compound  symmetry  method  result
tetragonal intermetallic Sc4RuIr  P4/mmm, no. 123  r2SCAN meta-GGA  σ_abs/V for a small spherical nanoparticle in water at λ = 400–700 nm 18 μm²/μm³; σ_abs/V for a small spherical nanoparticle in water at λ = 700–1350 nm 5.7 μm²/μm³
hexagonal GaAuCuMg3Y3  P-6, no. 174  r2SCAN meta-GGA  DOS at E_F with SOC 0.62 per eV per atom
monoclinic Li3FeCO7P  P21/m, no. 11  r2SCAN+U  total magnetic moment per atom 0.0 Bohr magnetons per atom
tetragonal BiFr4SbCl12  P4/mmm, no. 123  r2SCAN+rVV10  mean Fr Bader volume 40.6 Å3; mean Bi Bader volume 19.7 Å3; mean Sb Bader volume 12.3 Å3; mean Cl Bader volume 32.1 Å3